Simulation summary

Calculations on NaBiWO4(SO4) (I-4) with r2SCAN shifted to the HSE06 gap yield a n(0) of 1.99, a high-frequency dielectric constant of 3.97, an optical constant n at 589 nm of 2.04, a static electronic birefringence of 0.003, a Δn(589 nm) of 0.000 and an Abbe number Vd of 31.